Simulation summary

[r²SCAN molecular dynamics] (2×1) Ge(100) dimer surface with OH–dimer–H units, OH consistently on the same side of the row, recoil ejection of H from the surface, outermost H atom with 1 H-O bond to the surface, 5.664 eV recoil along the outward surface normal, 1.28 nm² cell, 0 K, single trajectory: m(H) within the atomic spheres at t = 1.72 fs = 0.00 Bohr magnetons, m(H) within the atomic spheres at t = 3.96 fs = 0.00 Bohr magnetons, m(H) within the atomic spheres at t = 8.47 fs = 0.33 Bohr magnetons, m(H) within the atomic spheres at t = 14.99 fs = 0.38 Bohr magnetons, m(H) within the atomic spheres at t = 22.67 fs = 0.38 Bohr magnetons